RPBE//rev-vdW-DF2 run on SiH4 adsorbed on Si-terminated tetragonal MoSi2(112) precovered with 4.0 N(CH3)2 per nm², 1.24 nm² cell (remark: the same calculation in rev-vdW-DF2 missed its lab check on clean surfaces) finished: adsorption energy (negative if bound) = 0.18 eV, change in adsorption energy from the clean surface (positive if weaker) = 0.07 eV
r2SCAN+rVV10 run on adsorbed BBr3 on hydroxylated alpha-Al2O3(0001), 15.3 bridging OH/nm², coverage 0.73 per nm², intact (remark: not checked against measurements; a bond of the surface opens) finished: adsorption energy (negative if bound) = -1.60 eV
r2SCAN+rVV10 run on CH3F adsorbed on bare Co(0001), coverage 1.19 per nm², intact (remark: this method missed its lab check) finished: adsorption energy (negative if bound) = -0.33 eV
ωB97M-V//r2SCAN+rVV10 run on 2,2,6,6-tetramethyl-3,5-heptanedione (enol) adsorbed on α-cristobalite SiO2(101) with 4.9 single silanols per nm², coverage 0.61 per nm², intact (remark: the same calculation in r2SCAN+rVV10 missed its lab check) finished: adsorption energy (negative if bound) = -1.21 eV